Task: estimate the TASK on r2SCAN geometries result for Si3Ge in the P-4m2 structure with 1.56% substitution of Ge by Sb (1.9×10²⁰ cm⁻³) (ordered alloy, periodically repeated neutral dopants, lattice constants fixed at the undoped r2SCAN values, no SOC) (remark: the same calculation in HSE06 missed its lab check).
Answer: calculated Δ(E_C − E_V) of the pristine host with the same density n of jellium-compensated electrons -0.008 eV

Task: estimate the TASK on r2SCAN geometries result for cubic BN (F-43m) with C/(C+N) = 3.12% (2.7×10²¹ cm⁻³) (periodic impurity array (q = 0), undoped r2SCAN latt. params., site sym. -43m, w/o SOC) (remark: the same calculation in HSE06 missed its lab check; another form is close in energy, and other methods may prefer it).
Answer: calculated E_g(charged) − E_g(neutral) for the undoped host with as many holes in jellium 0.058 eV, optical mass of the pristine host at the same hole density with compensating jellium 0.697 m_e and unscreened plasma energy of the undoped host at the same hole concentration with a jellium background 2.29 eV

Q: What does TASK on r2SCAN geometries give for P63mc AlN containing 1.3×10²¹ cm⁻³ of O_N substitutional defects (2.78% of N sites) (neutral dopants arranged periodically, fixed undoped r2SCAN cell, without spin-orbit interaction) (remark: the same calculation in HSE06 missed its lab check)?
A: The calculated Δ(E_C − E_V) of the pristine host with the same density n of jellium-compensated electrons is -0.057 eV.

Task: estimate the LAK on r2SCAN geometries result for InN (P63mc) with Si on 6.25% of the In sites (2.0×10²¹ cm⁻³) (periodic array of neutral dopants, at the undoped r2SCAN lattice, no spin-orbit coupling) (remark: the same calculation in HSE06 missed its lab check).
Answer: calculated Δ(E_C − E_V) of the pristine host with the same density n of jellium-compensated electrons -0.041 eV, optical bandgap increase of the undoped host with as many excess electrons in a homogeneous neutralizing background 2.250 eV, optical mass m_opt with the donors replaced by host atoms and jellium at the same free-electron count 0.556 m_e and intraband plasma frequency of the pure host at equal electron doping with a homogeneous neutralizing background 2.23 eV

Task: estimate the TASK on r2SCAN geometries result for P63mc GaN containing 2.7×10²¹ cm⁻³ of Hf_Ga substitutional defects (6.25% of Ga sites) (neutral dopants arranged periodically, fixed undoped r2SCAN cell, without spin-orbit interaction) (remark: the same calculation in HSE06 missed its lab check).
Answer: calculated Δ(E_C − E_V) of the pristine host with the same density n of jellium-compensated electrons -0.101 eV, optical bandgap increase of the undoped host with as many excess electrons in a homogeneous neutralizing background 2.148 eV, optical mass m_opt with the donors replaced by host atoms and jellium at the same free-electron count 0.601 m_e and intraband plasma frequency of the pure host at equal electron doping with a homogeneous neutralizing background 2.51 eV

Q: What does r²SCAN give for heavily cadmium-doped SiGe (F-43m, 1.5×10²¹ dopant atoms/cm³ on 6.25% of the germanium sites) (ordered alloy, periodically repeated neutral dopants, lattice constants fixed at the undoped r2SCAN values, no SOC) (remark: the same calculation in HSE06 missed its lab check)?
A: The calculated E_g(charged) − E_g(neutral) for the undoped host with as many holes in jellium is 0.064 eV, the optical mass of the pristine host at the same hole density with compensating jellium is 0.394 m_e and the unscreened plasma energy of the undoped host at the same hole concentration with a jellium background is 3.20 eV.

Task: estimate the r²SCAN result for Ge:Cd (Fd-3m, [Cd] = 3.4×10²⁰ cm⁻³, 0.781% of Ge sites) (neutral dopants in a periodic supercell, undoped r2SCAN lattice parameters, without SOC, CBM taken at L) (remark: the same calculation in HSE06 missed its lab check; the band edge that is followed isn't the host's outermost in this method).
Answer: calculated E_g(charged) − E_g(neutral) for the undoped host with as many holes in jellium 0.008 eV

Task: estimate the r²SCAN result for F-43m AlP containing 3.8×10²⁰ cm⁻³ of Zn_Al defects (1.56% of Al sites) (neutral dopants arranged periodically, fixed undoped r2SCAN cell, without spin-orbit interaction) (remark: the same calculation in HSE06 missed its lab check).
Answer: calculated E_g(charged) − E_g(neutral) for the undoped host with as many holes in jellium 0.013 eV, optical mass of the pristine host at the same hole density with compensating jellium 0.628 m_e and unscreened plasma energy of the undoped host at the same hole concentration with a jellium background 0.913 eV

Q: What does TASK on r2SCAN geometries give for heavily sulfur-doped BAs (F-43m, 2.3×10²¹ dopant atoms/cm³ on 6.25% of the arsenic sites) (neutral dopants arranged periodically, fixed undoped r2SCAN cell, without spin-orbit interaction) (remark: the same calculation in HSE06 missed its lab check)?
A: The calculated Δ(E_C − E_V) of the pristine host with the same density n of jellium-compensated electrons is -0.039 eV, the optical mass m_opt with the donors replaced by host atoms and jellium at the same free-electron count is 0.386 m_e and the intraband plasma frequency of the pure host at equal electron doping with a homogeneous neutralizing background is 2.85 eV.

Q: What does r²SCAN give for heavily copper-doped ZnSe (F-43m, 1.4×10²¹ dopant atoms/cm³ on 6.25% of the zinc sites) (neutral dopants arranged periodically, fixed undoped r2SCAN cell, without spin-orbit interaction) (remark: the same calculation in HSE06 missed its lab check)?
A: The calculated E_g(charged) − E_g(neutral) for the undoped host with as many holes in jellium is 0.037 eV, the increase in the optical gap ΔE_g,opt (undoped host, equal hole density in jellium) is 0.463 eV, the optical mass of the pristine host at the same hole density with compensating jellium is 0.724 m_e and the unscreened plasma energy of the undoped host at the same hole concentration with a jellium background is 1.62 eV.

Task: estimate the LAK on r2SCAN geometries result for heavily beryllium-doped GaSb (F-43m, 1.1×10²¹ dopant atoms/cm³ on 6.25% of the gallium sites) (periodically repeated neutral impurity, at the pure host's r2SCAN+rVV10 lattice constants, SOC not included) (remark: the same calculation in HSE06 missed its lab check).
Answer: calculated E_g(charged) − E_g(neutral) for the undoped host with as many holes in jellium -0.010 eV, increase in the optical gap ΔE_g,opt (undoped host, equal hole density in jellium) 0.694 eV, optical mass of the pristine host at the same hole density with compensating jellium 0.356 m_e and unscreened plasma energy of the undoped host at the same hole concentration with a jellium background 2.06 eV

Q: What does TASK on r2SCAN geometries give for GaN (space group P63mc) with 1.39% Hf occupancy of the Ga sites (6.1×10²⁰ Hf atoms per cm³) (neutral dopants arranged periodically, fixed undoped r2SCAN cell, without spin-orbit interaction) (remark: the same calculation in HSE06 missed its lab check)?
A: The calculated Δ(E_C − E_V) of the pristine host with the same density n of jellium-compensated electrons is -0.024 eV, the optical bandgap increase of the undoped host with as many excess electrons in a homogeneous neutralizing background is 1.050 eV, the optical mass m_opt with the donors replaced by host atoms and jellium at the same free-electron count is 0.362 m_e and the intraband plasma frequency of the pure host at equal electron doping with a homogeneous neutralizing background is 1.53 eV.